MACE-MPA-0 (machine-learned potential) gives Zr2Au2In [P4/mbm] a V/N of 21.1 Å³ per atom.